First-principles data

| crystal | symmetry | case | lab value | functional | remark | result |
|---|---|---|---|---|---|---|
| TaWGe2Si2 | P4/mmm | - | - | DFT-r2SCAN | - | density of states within about 0.2 eV of the Fermi level 0.218 states/eV per atom |
| CrNb4C2N3 | P-6m2 | - | - | DFT-PBEsol | - | density of states within about 0.2 eV of the Fermi level 0.376 states/eV per atom |
| NiPdSi2 | Pmn21 | - | - | DFT-PBEsol | - | density of states within about 0.2 eV of the Fermi level 0.290 states/eV per atom |
| VMnAsP | P3m1 | - | - | WC | - | density of states within about 0.2 eV of the Fermi level 0.713 states/eV per atom; mean Fermi velocity 2.266 10⁵ m/s; spin polarisation near the Fermi level -0.27 %; largest spin moment on one atom 1.746 μB |
| BaPbH6 | R-3m | at 16 GPa | - | DFT-PBEsol | doubtful | density of states within about 0.2 eV of the Fermi level 0.010 states/eV per atom |
| Ni6FeMn | P4/mmm | (100) plane strained biaxially by +1.5% | - | DFT-r2SCAN | - | density of states within about 0.2 eV of the Fermi level 0.481 states/eV per atom; spin polarisation near the Fermi level -35.18 %; largest spin moment on one atom 3.619 μB |
| Rb4CuPBr3 | P-6m2 | - | - | DFT-PBE | - | density of states within about 0.2 eV of the Fermi level 0.234 states/eV per atom; largest spin moment on one atom 0.025 μB |
| Ta2CN | P-6m2 | -1.2% uniaxial deformation along [0001] | - | DFT-PBEsol | - | density of states within about 0.2 eV of the Fermi level 0.511 states/eV per atom; mean Fermi velocity 3.968 10⁵ m/s |
| TaMo3As4 | P-6m2 | +1% uniaxial strain along [0001] | - | DFT-PBE | - | density of states within about 0.2 eV of the Fermi level 0.404 states/eV per atom; energy relative to the unstrained cell 1.279 meV/atom; uniaxial stress, positive in tension 2.509 GPa |
| ordered Ta0.5Nb0.5C | P4/mmm | (110) plane strained biaxially by +1.5% | - | DFT (LDA) | - | density of states within about 0.2 eV of the Fermi level 0.341 states/eV per atom; mean Fermi velocity 8.446 10⁵ m/s; energy relative to the unstrained cell 12.35 meV/atom; mean in-plane stress, positive in tension 11.56 GPa |
| AlAuIn2Sb4 | P-4m2 | in the In2GaAlSb4 lattice | - | DFT-PBE | - | density of states within about 0.2 eV of the Fermi level 0.461 states/eV per atom |
| PbSnAu2Li4 | R3m | - | - | DFT-r2SCAN | - | density of states within about 0.2 eV of the Fermi level 0.248 states/eV per atom |
| TiHf2N2O | I4/mmm | - | - | DFT-PBEsol | - | density of states within about 0.2 eV of the Fermi level 0.469 states/eV per atom |
| Ni2CoMn | F-43m | - | - | optB88-vdW | - | density of states within about 0.2 eV of the Fermi level 1.559 states/eV per atom; mean Fermi velocity 1.411 10⁵ m/s; spin polarisation near the Fermi level -52.05 %; largest spin moment on one atom 3.125 μB |
| V2S5 | Cmmm | started as Cmmm | - | DFT-r2SCAN | - | density of states within about 0.2 eV of the Fermi level 0.410 states/eV per atom; spin polarisation near the Fermi level 64.12 %; largest spin moment on one atom 1.134 μB |
| Sn | Pm-3m | - | Sn (I41/amd): shear modulus 20.8 GPa, Young's modulus 54.3 GPa (polycrystal, 291 K, cast, static or longitudinal vibrations) | DFT-PBE | - | density of states within about 0.2 eV of the Fermi level 0.596 states/eV per atom; mean Fermi velocity 13.02 10⁵ m/s; shear modulus (Hill average) 13.04 GPa; Young's modulus (Hill average) 35.79 GPa; elastic constant C11 104.9 GPa; elastic constant C12 17.40 GPa |
| post-perovskite calcium iridate | - | - | - | DFT-PBE | - | density of states within about 0.2 eV of the Fermi level 0.544 states/eV per atom; spin polarisation near the Fermi level -13.55 %; largest spin moment on one atom 0.395 μB |
| LaB6 | Pm-3m | +1.5% uniaxial strain along [001] | - | DFT-PBEsol | - | density of states within about 0.2 eV of the Fermi level 0.129 states/eV per atom; energy relative to the unstrained cell 3.332 meV/atom; uniaxial stress, positive in tension 6.982 GPa |
| CuCo | P63/mmc | - | - | revTPSS | - | density of states within about 0.2 eV of the Fermi level 0.723 states/eV per atom; mean Fermi velocity 4.062 10⁵ m/s; spin polarisation near the Fermi level -55.81 %; largest spin moment on one atom 1.602 μB |
| TaVO4 | Cmmm | (100) plane strained biaxially by +0.5% | - | DFT (LDA) | - | density of states within about 0.2 eV of the Fermi level 0.613 states/eV per atom; spin polarisation near the Fermi level 92.71 %; largest spin moment on one atom 1.725 μB |
| rocksalt germanium carbide | Fm-3m | - | - | r²SCAN+rVV10 | - | density of states within about 0.2 eV of the Fermi level 0.383 states/eV per atom; mean Fermi velocity 7.117 10⁵ m/s; energy relative to the P63/mmc structure 394.8 meV/atom |
| iridium disulfide | P63/mmc | - | - | rev-vdW-DF2 | - | density of states within about 0.2 eV of the Fermi level 0.799 states/eV per atom |
| WV2TaSi4 | Pmmm | at p = 4 GPa | - | DFT-PBEsol | - | density of states within about 0.2 eV of the Fermi level 0.626 states/eV per atom |
| AlB2-type lutetium diboride | P6/mmm | (0001) plane strained biaxially by -1.5% | - | AM05 | - | density of states within about 0.2 eV of the Fermi level 0.304 states/eV per atom; mean Fermi velocity 6.881 10⁵ m/s |